DFT results

crystal & symmetry & system & method & remark & result \\
\hline
wurtzite GaN & P63mc & Cd_Ga-Cd_Ga associate, net spin 2 μB at charge 0 and 1 μB at charge -1 & hybrid DFT (HSE06) & from an extrapolated curve; such barriers missed their lab check, and real ones can be far lower & classical capture barrier from the configuration-coordinate curves (hole capture at charge -1) 0.03 eV; Marcus capture barrier (hole capture at charge -1) 0.01 eV \\
w-AlN & - & S_N-V_Al associate, net spin 2 μB at charge 0 and 1 μB at charge -1, in a metastable form at charge -1 & hybrid DFT (HSE06) & the carrier changes its orbital on the way; from an extrapolated curve; such barriers missed their lab check, and real ones can be far lower & classical capture barrier from the configuration-coordinate curves (electron capture at charge 0) 2.34 eV; classical capture barrier from the configuration-coordinate curves (hole capture at charge -1) 0.67 eV \\
cubic AlAs & - & V_As, net spin 0 μB at charge +1 and 1 μB at charge 0 & DD-r2SCAN & one charge is never the lowest (negative U); the carrier changes its orbital on the way; from an extrapolated curve; such barriers missed their lab check, and real ones can be far lower & classical capture barrier from the configuration-coordinate curves (electron capture at charge +1) 0.06 eV \\
c-Si & - & C_Si-F_i associate, net spin 1 μB at charge 0 and 0 μB at charge -1, in a metastable form at charge -1 & DD-r2SCAN & one charge is never the lowest (negative U); one charge would lose its carrier to a band; such barriers missed their lab check, and real ones can be far lower & classical capture barrier from the configuration-coordinate curves (electron capture at charge 0) 0.09 eV \\